compound & space group & functional & net spin moment [μ_B/atom] \\
\hline
ThCoH$_2$ & #63 & DFT (r2SCAN) & 0.26 \\